Calculations on solid Gd(C12H22NO2)3 (C12H22NO2 has SMILES CCC(C=C([O-])C(C)(C)C)=NCCOC) (molecular solid, space group: P-1, formula units per primitive cell: 2, packing: hypothetical, from the Nd analog) with r²SCAN-D4//rev-vdW-DF2 (remark: the same calculation in rev-vdW-DF2 missed its lab check on differences between like compounds) yield a sublimation enthalpy at 298 K of 158.2 kJ/mol.
Calculations on solid Cr(C5H4Me)2 (4 formula units per primitive cell of the P21/c molecular crystal) with PBE0-D4//rev-vdW-DF2 (remark: the same calculation in rev-vdW-DF2 missed its lab check on differences between like compounds) yield a sublimation enthalpy at 298 K of 77.5 kJ/mol.
With r²SCAN+rVV10//rev-vdW-DF2, we obtain for solid Ga(CH2SiMe3)3 (CH2SiMe3 has SMILES C[Si](C)(C)[CH2-]) (molecular crystal, space group P-1, 2 formula units per primitive cell, hypothetical packing copied from the In analogue) (remark: the same calculation in rev-vdW-DF2 missed its lab check on differences between like compounds) a sublimation enthalpy at 298 K of 102.7 kJ/mol.